DFT (r2SCAN) predicts that BaAgNiMn3F11 [No. 161] has a volumetric mass density of 4.96 g/cm^3, a formation energy with respect to competing phases of 63 meV per atom and a crystal binding energy relative to isolated atoms of 4.49 eV/atom.
r2SCAN+rVV10 predicts that ZnAl2TaS6 [No. 109] has a volumetric mass density of 4.34 g/cm^3, a formation energy with respect to competing phases of 84 meV per atom and a crystal binding energy relative to isolated atoms of 4.73 eV/atom.